Computed values

compound & symmetry & theory & volume [Å³ per atom] \\
\hline
ThPaPt2 & P21/c & PBEsol & 22.7 \\